DFT results

NaI [Fm-3m], (110) surface, 9.0 Å film | PET-OMat-S+D3(BJ) (machine-learned potential) | γ_surf 0.32 J m⁻²
monoclinic CoNiCu [C2/m, #12], (100) facet, thickness t = 6.1 Å | PET-OMat-S (machine-learned potential) | γ_surf 2.23 J m⁻²
NaCl-type SrO, (110) facet, thickness t = 5.4 Å | rigid-ion Morse (force field) | γ_surf 1.10 J m⁻²
cubic ZrN, (001) facet, thickness t = 20.4 Å | PET-OMAD-S (machine-learned potential) | γ_surf 1.44 J m⁻²
hexagonal Nb4C2PS [P-6m2, #187], (11-20) facet, thickness t = 6.6 Å | r²SCAN (remark: doubtful: it includes the strain energy of another functional's geometry) | γ_surf 2.28 J m⁻²
Co2AgCu [Cm], (010) surface, 6.5 Å film | PBEsol | γ_surf 1.87 J m⁻²
pyrite-type PdSe2, (010) facet, thickness t = 12.5 Å | PBE | γ_surf 0.22 J m⁻²
β-Sn3N4 [P63/m], (0001) surface, 8.6 Å film | SevenNet-0 (machine-learned potential) | γ_surf 1.40 J m⁻²
monoclinic RuCoSi2 [P21, #4], (001) facet, thickness t = 9.1 Å | LDA (remark: doubtful: it includes the strain energy of another functional's geometry) | γ_surf 2.19 J m⁻²
rhombohedral B2NP [R3m, #160], (11-20) facet, thickness t = 7.3 Å | PBE | γ_surf 0.48 J m⁻²
tetragonal YCuAs2 [P4/nmm, #129], (100) facet, thickness t = 7.7 Å | SevenNet-0 (machine-learned potential) | γ_surf 0.74 J m⁻²
InGaPSb [P3m1], (11-20) surface, 8.4 Å film | LDA (remark: doubtful: it includes the strain energy of another functional's geometry) | γ_surf 0.59 J m⁻²
RuRh [C2/m], (001) surface, 4.1 Å film | r²SCAN | γ_surf 2.67 J m⁻²
orthorhombic NbNi3 [Pmmn, #59], (100) facet, thickness t = 4.3 Å | r²SCAN (remark: doubtful: it includes the strain energy of another functional's geometry) | γ_surf 2.35 J m⁻²
trigonal AuCuSb2 [P-3m1, #164], (10-10) facet, thickness t = 11.1 Å | PBEsol | γ_surf 0.53 J m⁻²
rhombohedral AlBN2 [R3m, #160], (11-20) facet, thickness t = 5.7 Å | PBE | γ_surf 0.20 J m⁻²
rhombohedral GaAlAs2 [R3m, #160], (11-20) facet, thickness t = 4.0 Å | r²SCAN | γ_surf 0.63 J m⁻²
LiI [P63mc], (10-10) surface, 15.8 Å film | PBE+D3(BJ) | γ_surf 0.25 J m⁻²
tetragonal TiVO4 [P-421m, #113], (100) facet, thickness t = 9.2 Å | PBE | γ_surf 0.47 J m⁻²
monoclinic NaOH, (010) facet, thickness t = 6.8 Å | revPBE (remark: doubtful: it includes the strain energy of another functional's geometry) | γ_surf 0.32 J m⁻²
cubic AlP, (110) facet, thickness t = 7.8 Å | LDA (remark: doubtful: it includes the strain energy of another functional's geometry) | γ_surf 1.06 J m⁻²
hexagonal HfZrN2 [P-6m2, #187], (11-20) facet, thickness t = 7.8 Å | PET-OMAD-S (machine-learned potential) | γ_surf 2.53 J m⁻²
PdAu2 [I4/mmm], (001) surface, 18.1 Å film | r²SCAN | γ_surf 1.17 J m⁻²
rhombohedral Ga3Al2P5 [R3m, #160], (11-20) facet, thickness t = 5.8 Å | PET-OMat-S+D3(BJ) (machine-learned potential) | γ_surf 1.12 J m⁻²